Ag2 Ge1 Mg1 Te4 in I-42m, tetragonal, temperature: 300 by derived from AMSET without the carriers' screening of phonons (r2SCAN's bands fitted to HSE06's, with spin-orbit coupling), and from the phonons' Boltzmann equation (r2SCAN) => ZT_max (n-type, T = 600 K, κph scaled from 300 K) 0.71
Sc1 Se2 Te2 Y1 in P21/c, monoclinic, temperature: 600, bands: hse06, carriers: electrons, doping: 19 by derived from AMSET without the carriers' screening of phonons (r2SCAN's bands fitted to HSE06's, with spin-orbit coupling), and from the phonons' Boltzmann equation (r2SCAN) => ZT_max (n-type, T = 600 K, κph scaled from 300 K) 2.32
Ag2 Cu1 Ta1 Te4 in P-42m, tetragonal, temperature: 300 by derived from AMSET without the carriers' screening of phonons (r2SCAN's bands fitted to HSE06's, with spin-orbit coupling), and from the phonons' Boltzmann equation (r2SCAN) => ZT_max (n-type, T = 600 K, κph scaled from 300 K) 0.67
α-SnSe in Pnma, orthorhombic by derived from AMSET without the carriers' screening of phonons (r2SCAN's bands fitted to HSE06's, with spin-orbit coupling), and from the phonons' Boltzmann equation (r2SCAN+rVV10) => ZT_max (n-type, T = 600 K, κph scaled from 300 K) 0.69
Mg1 Te1 in F-43m, cubic, temperature: 300 by derived from AMSET without the carriers' screening of phonons (r2SCAN's bands fitted to HSE06's, with spin-orbit coupling), and from the phonons' Boltzmann equation (r2SCAN) => ZT_max (n-type, T = 600 K, κph scaled from 300 K) 0.040
Os1 Te4 W2 in P1, triclinic by derived from AMSET without the carriers' screening of phonons (r2SCAN's bands fitted to HSE06's, with spin-orbit coupling), and from the phonons' Boltzmann equation (r2SCAN+rVV10) => ZT_max (n-type, T = 600 K, κph scaled from 300 K) 0.44
Ba1 Cu2 Sn1 Te4 in P3121, trigonal, temperature: 600, bands: hse06, carriers: electrons, doping: 19 by derived from AMSET without the carriers' screening of phonons (r2SCAN's bands fitted to HSE06's, with spin-orbit coupling), and from the phonons' Boltzmann equation (r2SCAN+rVV10) => ZT_max (n-type, T = 600 K, κph scaled from 300 K) 1.01
Cu1 Sb1 Te2 in Pnma, orthorhombic, temperature: 300 by derived from AMSET without the carriers' screening of phonons (r2SCAN's bands fitted to HSE06's, with spin-orbit coupling), and from the phonons' Boltzmann equation (r2SCAN+rVV10) => ZT_max (n-type, T = 600 K, κph scaled from 300 K) 1.56
Ba1 Hg1 Mg1 Sb2 in Pnma, orthorhombic, temperature: 300 by derived from AMSET without the carriers' screening of phonons (r2SCAN's bands fitted to HSE06's, with spin-orbit coupling), and from the phonons' Boltzmann equation (r2SCAN+rVV10) => ZT_max (n-type, T = 600 K, κph scaled from 300 K) 1.65